gas-phase dissociative ionization e⁻ + TiCpF → TiCp⁺ + F + 2 e⁻
functional: PBE0-D3(BJ)//ωB97X-D3(BJ)
remark: not checked against measurements
thermochemical onset at 0 K: 12.10 eV

the gas-phase dissociative electron attachment e⁻ + Al(iPr)Cl → AlCl + iPr⁻
functional: r2SCAN-D4//ωB97X-D3(BJ)
remark: not checked against measurements
thermochemical onset at 0 K: 1.56 eV

gas-phase dissociative electron attachment e⁻ + SnCl2(NCMe) → SnCl(NCMe) + Cl⁻, NCMe: acetonitrile
functional: PBE0-D3(BJ)//ωB97X-D3(BJ)
remark: not checked against measurements
thermochemical onset at 0 K: 0.51 eV

gas-phase ion-pair formation e⁻ + AlMe(AsH3) → Al(AsH3)⁺ + CH3⁻ + e⁻
functional: B2GP-PLYP-D3(BJ)//ωB97X-D3(BJ)
remark: not checked against measurements
thermochemical onset at 0 K: 8.22 eV

gas-phase dissociative ionization e⁻ + MoCpCl(CO)2 → MoCp(CO)2 + Cl⁺ + 2 e⁻
functional: r2SCAN-D4//ωB97X-D3(BJ)
remark: not checked against measurements; a ground state's spin is unsure
thermochemical onset at 0 K: 17.02 eV

gas-phase EI fragmentation PtOBr$_2$ + e⁻ → [PtOBr]⁺ + Br + 2e⁻
functional: B2GP-PLYP-D3(BJ)//ωB97X-D3(BJ)
remark: not checked against measurements; a ground state's spin is unsure
thermochemical onset at 0 K: 11.95 eV

O⁻ formation via the gas-phase ion-pair process SO + e → O⁻ + S⁺ + e
functional: CCSD(T)//ωB97X-D3(BJ)
remark: not checked against measurements
thermochemical onset at 0 K: 14.09 eV

gas-phase dissociative electron attachment e⁻ + Ta(NtBu)H2 → TaH2 + NtBu⁻
functional: PBE0-D3(BJ)//ωB97X-D3(BJ)
remark: not checked against measurements; a ground state's spin is unsure
thermochemical onset at 0 K: 6.03 eV

TiH(g) + e⁻ → Ti⁻(g) + H(g)
functional: r2SCAN-D4//ωB97X-D3(BJ)
remark: not checked against measurements
thermochemical onset at 0 K: 2.16 eV

gas-phase ion-pair dissociation e⁻ + Nb(O)H$_2$ → Nb(O)H⁺ + H⁻ + e⁻
functional: CCSD(T)//ωB97X-D3(BJ)
remark: not checked against measurements; some of this molecule's thresholds have a large triples correction
thermochemical onset at 0 K: 9.75 eV

gas-phase DEA channel BF$_3$(OH$_2$) + e⁻ → BF$_2$(OH$_2$)⁻ (as loosely bound fragments) + F
functional: r2SCAN-D4//ωB97X-D3(BJ)
remark: not checked against measurements
thermochemical onset at 0 K: 5.93 eV

the gas-phase dissociative electron attachment e⁻ + SiCl2 → SiCl⁻ + Cl
functional: ωB97M-V//ωB97X-D3(BJ)
remark: not checked against measurements
thermochemical onset at 0 K: 3.43 eV

the gas-phase ion-pair formation e⁻ + AuCl2 → AuCl⁺ + Cl⁻ + e⁻
functional: B2GP-PLYP-D3(BJ)//ωB97X-D3(BJ)
remark: not checked against measurements
thermochemical onset at 0 K: 9.33 eV

the gas-phase dissociative electron attachment e⁻ + CH2FCHF2 → CHF2CHF + H⁻, parent molecule: 1,1,2-trifluoroethane
functional: r2SCAN-D4//ωB97X-D3(BJ)
remark: not checked against measurements
thermochemical onset at 0 K: 3.36 eV

electron-attachment-induced cleavage of vapor-phase ZrCl$_4$(PH$_3$) into neutral ZrCl$_3$(PH$_3$) and the atomic chlorine anion
functional: PBE0-D3(BJ)//ωB97X-D3(BJ)
remark: not checked against measurements
thermochemical onset at 0 K: 1.12 eV

gas-phase ion-pair formation e⁻ + BCl2(acac) → BCl(acac)⁺ + Cl⁻ + e⁻, acac: acetylacetonato
functional: r2SCAN-D4//ωB97X-D3(BJ)
remark: not checked against measurements
thermochemical onset at 0 K: 5.93 eV

gas-phase dissociative ionization e⁻ + YCl2(NHMe) → YCl2⁺ + NHMe + 2 e⁻
functional: B2GP-PLYP-D3(BJ)//ωB97X-D3(BJ)
remark: not checked against measurements
thermochemical onset at 0 K: 10.60 eV

gas-phase electron–RuCl₂(CO)₄ collision process yielding the RuCl(CO)₄⁺ fragment ion, a neutral Cl atom and 2 free electrons
functional: PBE0-D3(BJ)//ωB97X-D3(BJ)
remark: not checked against measurements
thermochemical onset at 0 K: 10.69 eV

reaction SiHFCl$_2$(g) + e⁻ → SiHCl$_2$⁻(g) + F(g)
functional: PBE0-D3(BJ)//ωB97X-D3(BJ)
remark: not checked against measurements
thermochemical onset at 0 K: 4.15 eV

gas-phase dissociative ionization e⁻ + Ta(NEt)F3 → Ta(NEt)F2⁺ + F + 2 e⁻
functional: PBE0-D3(BJ)//ωB97X-D3(BJ)
remark: not checked against measurements
thermochemical onset at 0 K: 14.28 eV

gas-phase dissociative ionization e⁻ + Ta(NtBu)H3 → Ta(NtBu)H2⁺ + H + 2 e⁻
functional: ωB97M-V//ωB97X-D3(BJ)
remark: not checked against measurements
thermochemical onset at 0 K: 10.41 eV

the gas-phase dissociative electron attachment e⁻ + CuH(dmap) → CuH + dmap⁻, dmap: 1-dimethylamino-2-propoxo
functional: B2GP-PLYP-D3(BJ)//ωB97X-D3(BJ)
remark: not checked against measurements
thermochemical onset at 0 K: 0.43 eV

gas-phase dissociative ionization e⁻ + ZnH(NEtMe) → Zn(NEtMe) + H⁺ + 2 e⁻
functional: PBE0-D3(BJ)//ωB97X-D3(BJ)
remark: not checked against measurements
thermochemical onset at 0 K: 17.00 eV

gas-phase dissociative ionization e⁻ + InH3(py) → InH3 + pyridine⁺ + 2 e⁻, py: pyridine
functional: ωB97M-V//ωB97X-D3(BJ)
remark: not checked against measurements
thermochemical onset at 0 K: 9.92 eV

ionizing electron–MoBr(CO)₃ collision in the gas phase that yields the MoBr(CO)₂ cation, a neutral CO fragment and 2 free electrons
functional: CCSD(T)//ωB97X-D3(BJ)
remark: not checked against measurements; a ground state's spin is unsure
thermochemical onset at 0 K: 9.70 eV

reaction ZrH$_2$F$_2$(g) + e⁻ → ZrH$_2$F⁻(g) + F(g)
functional: PBE0-D3(BJ)//ωB97X-D3(BJ)
remark: not checked against measurements; a ground state's spin is unsure
thermochemical onset at 0 K: 5.95 eV

the gas-phase ion-pair formation e⁻ + CHCl → CH⁺ + Cl⁻ + e⁻
functional: ωB97M-V//ωB97X-D3(BJ)
remark: not checked against measurements; a ground state's spin is unsure
thermochemical onset at 0 K: 11.18 eV

appearance of F⁺ from gaseous MoF$_4$(OH) under electron impact (co-products: MoF$_3$(OH) + 2 e⁻)
functional: B2GP-PLYP-D3(BJ)//ωB97X-D3(BJ)
remark: not checked against measurements
thermochemical onset at 0 K: 21.70 eV

the gas-phase ion-pair formation e⁻ + Fe(iPr-amd) → Fe⁻ + iPr-amd⁺ (rearranged) + e⁻, iPr-amd: N,N'-diisopropylacetamidinato
functional: r2SCAN-D4//ωB97X-D3(BJ)
remark: not checked against measurements; a ground state's spin is unsure
thermochemical onset at 0 K: 8.32 eV

gas-phase ion-pair dissociation e⁻ + Ga(O)H → GaH⁺ + O⁻ + e⁻
functional: ωB97M-V//ωB97X-D3(BJ)
remark: not checked against measurements; unsure, as CCSD(T) disagrees
thermochemical onset at 0 K: 11.14 eV

gas-phase dissociative electron attachment e⁻ + CH3CF2 → CH2=CF2 + H⁻, parent molecule: 1,1-difluoroethyl radical
functional: B2GP-PLYP-D3(BJ)//ωB97X-D3(BJ)
remark: not checked against measurements
thermochemical onset at 0 K: 1.18 eV

the gas-phase ion-pair formation e⁻ + TiCpMe2 → TiMe2⁺ + Cp⁻ + e⁻
functional: CCSD(T)//ωB97X-D3(BJ)
remark: not checked against measurements
thermochemical onset at 0 K: 9.35 eV